Q: What does r2SCAN+U give for FeLiGeO$_4$ (R3, #146)?
A: The net spin moment is 0.00 μB/atom.

Q: What does r2SCAN+rVV10 give for ZnHg$_3$S$_4$ (P$\bar{4}$3m, #215)?
A: The net spin moment is 0.00 μB/atom.

Task: estimate the r2SCAN meta-GGA result for cubic perovskite cesium lead bromide.
Answer: net spin moment 0.00 μB/atom

Task: estimate the r2SCAN+rVV10 result for Cs$_2$WS$_4$ (cesium tetrathiotungstate) (Pnma, #62).
Answer: net spin moment 0.00 μB/atom

Task: estimate the r2SCAN meta-GGA result for Cu$_9$Mn$_3$Sc$_2$Sb$_7$ (P$\bar{6}$, #174) (remark: the magnetic order is undecided).
Answer: net spin moment 0.00 μB/atom

Q: What does r2SCAN meta-GGA give for Mo$_4$FeSr$_5$O$_{15}$ (C2/m, #12) (remark: the magnetic order is undecided)?
A: The net spin moment is 0.00 μB/atom.

Task: estimate the r2SCAN meta-GGA result for Mo$_2$EuGe$_2$N (P4/mmm, #123).
Answer: net spin moment 1.07 μB/atom

Task: estimate the r2SCAN meta-GGA result for TiNb3O6 (R-3).
Answer: net spin moment 0.00 μB/atom

Task: estimate the r2SCAN meta-GGA result for Hf$_3$SiO$_8$ (P$\bar{4}$3m, #215).
Answer: net spin moment 0.00 μB/atom

Q: What does r2SCAN meta-GGA give for CaSrH$_4$ (Pnma, #62)?
A: The net spin moment is 0.00 μB/atom.

Q: What does r2SCAN meta-GGA give for Ta$_2$ZrB$_6$ (P6/mmm, #191)?
A: The net spin moment is 0.00 μB/atom.

Task: estimate the OFR2 result for AlFe$_4$Ge (P3m1, #156).
Answer: net spin moment 0.00 μB/atom

Task: estimate the r2SCAN+rVV10 result for Cs$_2$SiI$_6$ (Fm$\bar{3}$m, #225).
Answer: net spin moment 0.00 μB/atom

Task: estimate the r2SCAN+U+rVV10 result for PdNdKO$_3$ (C2/m, #12) (remark: 4f moments left out).
Answer: net spin moment 0.00 μB/atom

Q: What does r2SCAN meta-GGA give for Ti$_2$B$_3$ (Cmcm, #63)?
A: The net spin moment is 0.00 μB/atom.

Q: What does r2SCAN meta-GGA give for AlFe$_3$Ho$_2$ (R$\bar{3}$m, #166) (remark: 4f moments left out)?
A: The net spin moment is 0.00 μB/atom.